Computed values

At the HSE06 with spin-orbit coupling level, barium gold antimonide (BaAuSb) (P63/mmc, No. 194) shows a SOC-included electronic gap at the HSE06 level of 0.00 eV and a signed inversion gap at the HSE06 level (positive if normal, negative if inverted) of -0.45 eV.
According to r2SCAN+U, TaMnO2F4 (P1, No. 1) has a volume per atom of 14 A^3/atom.